Calculated properties

r²SCAN ΔSCF on HSE06 geometries predicts that a Si atom (bonded to 2 O at 1.62 to 1.66 Å and 2 Si at 2.37 to 2.42 Å; 3.8 Å from the defect's centre; 2.1 Å into the Si from the interface) at a Si vacancy (charge -1; spin moment 1 μB; 2.1 Å into the Si from the interface) in a stack of SiO2 on Si(001) with 1.5% biaxial tension (remark: atoms' shifts narrowly missed their lab check; one small model of the interface; the mean of any spin-split line; atoms move off their sites; the frozen core made Si's shifts 12% too large in test molecules) has a ΔBE(Si 2p) vs. the interior mean of defect-free Si of 1.25 eV. HSE06 ΔSCF predicts that a Si atom (bonded to 4 O at 1.60 to 1.64 Å; 4.8 Å from the defect's centre; 4.0 Å into the amorphous SiO2 from the other interface) at interstitial C (charge 0; 5.7 Å into the amorphous SiO2 from the interface) in a stack of SiO2 on a 4H-SiC(1-100) substrate (remark: atoms' shifts narrowly missed their lab check; one small model of the interface; the frozen core made Si's shifts 12% too large in test molecules) has an E_B(Si 2p, with defect) − E_B(Si 2p, same atom without defect) of -0.07 eV. r²SCAN ΔSCF predicts that the Si-F pair (SiC–FC) in 4H-SiC (space group P63mc) (4H polytype, charge +1, on the C site with 4 Si at 1.89 Å, atom: Si with 4 Si at 2.17 to 2.21 Å, part of the defect) (remark: such values missed their lab check; the frozen core may make Si's shifts 10 to 20% too large) has a Si 2p BE shift referenced to the mean over Si sites in the pristine host of -2.42 eV, a Si 2p initial-state CLS vs. site-averaged Si in the defect-free host of -2.06 eV and a final-state relaxation contribution to the Si 2p BE shift from the perfect-lattice Si site average of -0.36 eV. PBEsol ΔSCF on HSE06 geometries gives a Si atom (bonded to 3 Si at 2.34 to 2.35 Å and 1 Ge at 2.41 Å; 2.4 Å from the defect's centre; 7.5 Å into the Si0.75Ge0.25 from the interface) at interstitial H (charge -1; 8.7 Å into the Si0.75Ge0.25 from the interface) in a stack of SiO2/Si0.75Ge0.25(001) system with the in-plane lattice parameter fixed to that of Si (remark: atoms' shifts narrowly missed their lab check; one small model of the interface; the alloy is an ordered stand-in; the frozen core made Si's shifts 12% too large in test molecules) an E_B(Si 2p, with defect) − E_B(Si 2p, same atom without defect) of -0.36 eV, an initial-state part of the defect-induced Si 2p BE shift (same atom, with vs. without the defect) of -0.35 eV and a Si 2p chemical shift due to final-state effects, relative to the same atom in the defect-free system of -0.01 eV. PBEsol ΔSCF on HSE06 geometries predicts that a Si atom (bonded to 2 Si at 2.36 to 2.49 Å and 1 Ge at 2.40 Å; 2.0 Å from the defect's centre; 2.1 Å into the Si0.5Ge0.5 from the interface) at a Ge vacancy (charge 0; 3.5 Å into the Si0.5Ge0.5 from the interface) in a stack of pseudomorphic Si0.5Ge0.5/Si(001) (remark: atoms' shifts narrowly missed their lab check; one small model of the interface; the frozen core made Si's shifts 12% too large in test molecules) has an E_B(Si 2p, with defect) − E_B(Si 2p, same atom without defect) of -0.05 eV, an initial-state part of the defect-induced Si 2p BE shift (same atom, with vs. without the defect) of 0.34 eV and a Si 2p chemical shift due to final-state effects, relative to the same atom in the defect-free system of -0.39 eV. HSE06 ΔSCF predicts that a Si atom (bonded to 3 Si at 2.31 to 2.36 Å and 1 Sb at 2.62 Å; bonded to the added Sb; 2.0 Å into the Si from the interface) at a Si dangling bond (backed by two Si and one O) with Sb in place of the Si (charge 0; 0.1 Å into the Si from the interface) in a stack of HfO2/Si(001) interface (remark: atoms' shifts narrowly missed their lab check; one small model of the interface; the frozen core made Si's shifts 12% too large in test molecules) has a ΔBE(Si 2p) vs. the interior mean of defect-free Si of 0.00 eV. r²SCAN ΔSCF on HSE06 geometries predicts that a Si atom (bonded to 3 N at 1.74 to 1.82 Å and 1 Si at 2.44 Å; 1.8 Å from the defect's centre; 4.6 Å into the amorphous Si3N4 from the interface at the metal face (0001) of Al0.25Ga0.75N) at an N vacancy (charge +1; 5.3 Å into the amorphous Si3N4 from the interface at the N face (000-1) of Al0.25Ga0.75N) in a stack of Si3N4 on the polar planes of Al0.25Ga0.75N (remark: atoms' shifts narrowly missed their lab check; one small model of the interface; includes a wider rearrangement of the stack; the frozen core made Si's shifts 12% too large in test molecules) has an E_B(Si 2p, with defect) − E_B(Si 2p, same atom without defect) of -0.98 eV. HSE06 ΔSCF predicts that a Si atom (bonded to 3 O at 1.61 to 1.65 Å and 1 Si at 2.38 Å; 1.4 Å from the defect's centre; 5.1 Å into the amorphous SiO2 from the interface) at an O vacancy (charge 0; 5.7 Å into the amorphous SiO2 from the interface) in a stack of orthorhombic Hf0.5Zr0.5O2(100) on amorphous SiO2 (remark: atoms' shifts narrowly missed their lab check; one small model of the interface; the alloy is an ordered stand-in; the frozen core made Si's shifts 12% too large in test molecules) has an E_B − ⟨E_B⟩ for Si 2p (average taken inside the amorphous SiO2 without the defect) of -0.87 eV. PBEsol ΔSCF on HSE06 geometries gives a Si atom (bonded to 2 O at 1.62 to 1.64 Å and 2 N at 1.70 to 1.78 Å; bonded to the added O; 3.5 Å into the amorphous Si4O5N2 from the interface) at an N dangling bond (backed by two Si) with O in place of the N (charge 0; 3.6 Å into the amorphous Si4O5N2 from the interface) in a stack of Si4O5N2/Si(001) interface (remark: atoms' shifts narrowly missed their lab check; one small model of the interface; the frozen core made Si's shifts 12% too large in test molecules; includes this model's interface dipole) a ΔBE(Si 2p) vs. the interior mean of defect-free Si of 2.91 eV, an initial-state contribution to the Si 2p core-level shift relative to the mean line position inside the defect-free Si of 1.18 eV and a final-state component of the Si 2p CLS (vs. defect-free Si interior average) of 1.73 eV.